[SevenNet-l3i5 (machine-learned potential)] Ge2 Nb1 Si6 W3 [C2/m]: lowest q = 0 optical phonon frequency ν_opt (minus sign if imaginary) = 78.43 cm-1
[Stillinger-Weber (force field)] Cd1 Hg1 Se2 [P4̄m2], at the lattice parameters of CdHgS₂: lowest q = 0 optical phonon frequency ν_opt (minus sign if imaginary) = 84.17 cm-1
[GFN1-xTB (tight binding)] B4 Ga1 N5 [R3m]: lowest q = 0 optical phonon frequency ν_opt (minus sign if imaginary) = 135.1 cm-1
[DFT (r2SCAN)] Al1 B1 N2 [R3m]: lowest q = 0 optical phonon frequency ν_opt (minus sign if imaginary) = 317.3 cm-1